Simulation summary

Q: What does r2SCAN meta-GGA give for a Zn atom (bonded to 4 O; 3.99 Å from the defect) at an O vacancy (charge +2; the missing O was bonded to 1 Ga and 2 Zn; nearest metals Zn at 1.8 Å, Zn at 1.8 Å, Ga at 2.9 Å, Zn at 3.1 Å and Zn at 3.5 Å) in amorphous Ga-Zn mixed oxide with a molar Ga-to-Zn ratio of 1:5 (remark: not checked against measurements; a learned potential made the glass; without the cell's charged background, about 0.2 eV higher per unit of positive charge; with the core hole its sign may differ)?
A: The Zn 1s XPS binding energy shift (initial-state approximation) referenced to the mean of all Zn sites in the defect-free film is -0.04 eV and the initial-state Zn 1s core-level shift (CLS) from the same atom's binding energy in the pristine structure is 0.27 eV.

Task: estimate the LAK on r2SCAN geometries result for an O atom (bonded to 4 In at 2.11 to 2.44 Å) in amorphous In2O3 (defect-free, quenched sample 5) (remark: such values missed their lab check; a learned potential made the glass).
Answer: nuclear quadrupole coupling constant C_Q of ¹⁷O -2.82 MHz

Q: What does r2SCAN meta-GGA give for the Sn-P pair (Sn_Si–P_Si) in alpha-quartz silica (#154) (net spin 1 μB at charge 0 and 0 μB at charge -1, in a metastable form at charge -1) (remark: such values missed their lab check)?
A: The lattice relaxation energy in charge state 0, starting from the relaxed structure of charge state -1 is 1.45 eV, the Huang–Rhys factor for lattice relaxation after the charge-state change -1 → 0, evaluated in charge state 0 is 57, the 1D effective phonon energy ħΩ, charge 0, 0/-1 CCD is 21 meV, the lattice relaxation energy in charge state -1, starting from the relaxed structure of charge state 0 is 1.48 eV, the Huang–Rhys factor for lattice relaxation after the charge-state change 0 → -1, evaluated in charge state -1 is 54 and the 1D effective phonon energy ħΩ, charge -1, 0/-1 CCD is 22 meV.

Q: What does HSE06 ΔSCF give for an added F atom (bonded to 1 Si at 1.59 Å; 0.7 Å into the amorphous SiO2 from the Si/SiO2 interface at the channel's lower face) at a Si dangling bond (backed by two Si and one O) with added F (charge 0; at the Si/SiO2 interface at the channel's lower face) in a stack of model 2 HfO₂/SiO₂/Si(001) heterostructure (remark: atoms' shifts narrowly missed their lab check; one small model of the interface)?
A: The Si-VBM-referenced F 1s binding energy E_b with single-line calibration to experiment is 685.19 eV.

Task: estimate the r2SCAN on HSE06 geometries result for a Ru dopant on an Al site in wurtzite aluminum nitride (#186) (charge -2, spin 3/2, about C3v symmetry, nucleus: Ru with 4 N at 2.16 to 2.21 Å, part of the defect and with the most spin) (remark: transition-metal guests' couplings missed their lab check; the orbital term is left out, and may be large).
Answer: A_iso(¹⁰¹Ru) 64.8 MHz and axial component b of the ¹⁰¹Ru hyperfine tensor (A∥ = A_iso + 2b) -2.42 MHz

Task: estimate the ωB97M-V/SMD//B3LYP-D4 with no outer waters and a literature proton hydration energy result for the reaction [Ce(C₆H₆O₇)(H₂O)₅]²⁺ ⇌ [Ce(C₆H₅O₇)(H₂O)₅]⁺ + H⁺ in aqueous solution (ligand, in any protonation state: citrate) (remark: this method missed its lab check; the method's mean absolute error on like measurements is 4.1 log units).
Answer: negative base-10 logarithm of the acid dissociation constant at 25 °C -1.7 and standard Gibbs free energy of reaction at 25 °C -9.5 kJ mol⁻¹

Task: estimate the r2SCAN meta-GGA result for tetragonal (P42/nmc) ZrO₂ with Al on 12.5% of the cation sites and charge-compensating vacancies on 3.12% of the O sites, the dopants clustered on neighbouring sites (stress-free, Zr28Al4O62 cell) (remark: not checked against measurements; the tetragonal cell is distorted, and is tetragonal only on average).
Answer: one third of the trace of the optical dielectric tensor 4.77

Task: estimate the r2SCAN+rVV10 result for monolayer WS₂ with an adsorbed Zn_4 cluster (unreacted with the surface) (remark: this method missed its lab check).
Answer: E(heaped or upright) − E(flat-lying) -0.22 eV

Task: estimate the r2SCAN meta-GGA result for O_i near a-Al₂O₃ on β-Ga₂O₃(2̄01) (4.2 Å into the β-Ga2O3 from interface 1, bonded to 2 O at charge +2, bonded to 3 Ga at charge -2, Fermi level at the VBM of β-Ga2O3, against O2 molecules) (remark: one site in one model; not converged with the cell's size; not checked against measurements).
Answer: formation energy of the defect with charge q = -2 6.50 eV

Q: What does RPBE//rev-vdW-DF2 give for Cl atom transfer from adsorbed CH₃Cl to the Si-terminated Mo₅Si₃(110) surface, leaving CH₃* (remark: not checked against measurements)?
A: The ΔE_r (each adsorbed species calculated separately) is -1.79 eV.

Task: estimate the PBEsol ΔSCF on r2SCAN geometries result for Cd on Ga's site next to S on N's site in wurtzite GaN (P63mc) (charge 0, atom: S with 3 Ga at 2.22 to 2.23 Å and 1 Cd at 2.42 Å, part of the defect) (remark: such values missed their lab check, which had only other elements).
Answer: S 2p core-level binding energy shift relative to substitutional S on the N site in charge state +1 -0.72 eV

Task: estimate the r2SCAN+rVV10//rev-vdW-DF2 result for IrCl(CO)₃ on the Al-precovered (3.9 atoms nm⁻²), Al/Ir-terminated IrAl(110) surface (1.02 nm² cell) (remark: the same calculation in rev-vdW-DF2 missed its lab check on clean surfaces; an adsorbed state may be short-lived; it may split as it lands).
Answer: surface binding energy of the adsorbate, E_b (negative if bound) -3.23 eV

Task: estimate the r2SCAN ΔSCF on r2SCAN+rVV10 geometries result for a surface Cu atom (bonded to 11 Cu, and to Mo of the adsorbate; 1.1 Å below the adsorbate-free surface's top heavy atom) beside the adsorbed product of the step MoCl5 → MoCl4* + Cl* on bare Cu(110) (coverage 0.93 per nm²) (remark: its lab check passed, but had no case like this; the product may have lower forms).
Answer: Cu 2p3/2 core-level binding energy relative to E_F (calibrated against one experimental peak) 932.71 eV, XPS chemical shift of Cu 2p3/2 from the substrate component -0.10 eV, Cu 2p3/2 core-level shift excluding final-state screening, relative to the same line of the substrate -0.01 eV and ΔBE_final(Cu 2p3/2) vs. substrate peak -0.09 eV

Q: What does rev-vdW-DF2 give for Rh(cyclo[CH2CHCHCHCHCH])(EtCp) adsorbed on Rh(100) (remark: an adsorbate's ring lies on the surface, and has nearly left its metal; some starts fell apart, so it may be short-lived)?
A: The net atoms-in-molecules (AIM) charge of the adsorbate is -0.43 e, the work function shift on adsorption at 1 adsorbate per 1.82 nm² is -1.04 eV and the largest harmonic frequency of the adsorbed species is 3107 cm-1.

Q: What does r2SCAN on HSE06 geometries give for an Ag dopant on a Si site in 4H-silicon carbide (4H polytype, charge 0, spin 3/2, on the hexagonal site of Si, about C3v symmetry, nucleus: C with 4 Si at 1.87 to 1.89 Å, 4.78 Å from the atom with the most spin, mean of 6 alike) (remark: in a test radical the isotropic part was over 25% off the all-electron value)?
A: The carbon-13 contact hyperfine coupling is 5.38 MHz and the b(¹³C) (where A∥ = a + 2b) is 1.74 MHz.

Q: What does DFT-LDA give for a Ruddlesden-Popper Sr₅Ti₄O₁₃ supercell (2 f.u.) containing 2 La and 2 Na on the Sr sublattice (lowest arrangement found, stress-free, space group P1, the ideal Ruddlesden-Popper cell's axes a ≤ b, single domain at 0 K and fixed strain) (remark: the same calculation in r2SCAN+rVV10 missed its lab check; the cell is polar, so this may be a frozen ferroelectric's response)?
A: The isotropic average of the static dielectric tensor is 78.8, the static dielectric constant along a is 108, the static ε_r along b is 104 and the c-axis static κ is 24.5.